Simulation summary

r²SCAN gives an O atom (bonded to 2 Ga and 1 Zn at 1.83 to 1.92 Å) in low-density a-InGaZnO4 model with ρ = 5.24 g·cm⁻³ (defect-free, quenched sample 2) (remark: such values missed their lab check; a learned potential made the glass) a quadrupole coupling C_Q of ¹⁷O of 5.39 MHz and a field-gradient asymmetry η of 0.57.